Crystal & Symmetry & System & Theory & Remark & Result \\
\hline
Sc2GeSb2Te7 & P-3m1 & Bi substituting for Te (next to 3 Sc), 1 in 21 & HSE06 hybrid DFT & - & calculated HOMO-LUMO gap 0.000 eV \\
MgTa2S4 & Imm2 & P substituting for S (4-fold site), 1 in 20 & DFT (PBEsol) & - & calculated HOMO-LUMO gap 0.000 eV \\
Cl2 F1 Fe1 K1 & P4/mmm, no. 123 & substitutional S on the F site, 1 in 6 & HSE06 hybrid DFT & - & calculated HOMO-LUMO gap 1.714 eV; net magnetic moment of the simulation cell (spin only) 1 μ_B; largest local spin magnetic moment μ_spin 3.795 μ_B \\
zinc-blende HgSe & F-43m & Ir substituting for Hg, 1 in 16 & AM05 & doubtful: the moment doesn't fit the electron count, so bands are partly filled on this k-mesh & calculated HOMO-LUMO gap 0.000 eV \\
CuBS2 & I-42d & Se substituting for B, 1 in 10 & r2SCAN+D3(BJ) & - & calculated HOMO-LUMO gap 0.201 eV \\
Al1 N3 Ti4 & P63/mmc, no. 194 & substitutional Cu on the Ti site (6-fold site), 4.17% Cu & HSE06 hybrid DFT & - & calculated HOMO-LUMO gap 0.000 eV \\
ordered Ge0.4375Si0.5625 & Cm, no. 8 & substitutional P on the Si site (site 9 of 9), 1 in 27 & DFT-LDA & - & calculated HOMO-LUMO gap 0.000 eV \\
Al1 Ga2 In3 Sb6 & P2, no. 3 & neutral In monovacancy (site 1 of 2), 24-atom cell & WC & - & calculated HOMO-LUMO gap 0.000 eV \\